DFT results

Crystal  Space group  Case  Theory  Energy of substitution [eV]
MoSeTe  P$\bar{3}$m1  S-for-Se substitution, 1 in every 8 substituted  PBE+D3(BJ)  -0.39
AlGaB$_{4}$N$_{6}$  Cm  Sn-for-Al substitution, 1 in every 6 substituted  MACE-MPA-0 (machine-learned potential)  6.42
GeBi2S2Te2  -  P substituting for S (6-fold site) in a sheet, 1 in 8  PET-OMat-S (machine-learned potential)  1.10
MgCu2-type Rh$_{2}$Ba  -  Sr-for-Ba substitution, 1 in every 8 substituted  SevenNet-l3i5 (machine-learned potential)  -0.34
antifluorite Li2Se  Fm-3m  As substituting for Se, 1 in 16  LDA  3.14
Sc3BIn  R-3m  C substituting for B, 1 in 7  PBEsol  -1.46
chalcopyrite AgInSe2  I-42d  Zn substituting for Ag, 1 in 8  r2SCAN  -0.09
BiSn$_{2}$Sr$_{4}$SbP$_{4}$  Fmm2  Ba-for-Sr substitution (next to 5 P and 1 Sn), 1 in every 8 substituted  PBE  0.02